Simulation summary

Fe2Ni intermetallic (Fd-3m, cubic) / PBEsol+DMFT / theoretical E_g 0.0 eV